Crystal, Space group, Functional, Remark, Mixing energy relative to InNbO4 and SbNbO4 in the C2/c structure [meV/atom]
monoclinic InSbNb2O8, C2, GGA-PBEsol, doubtful: the cell and its end members may not have kept one structure, 15.00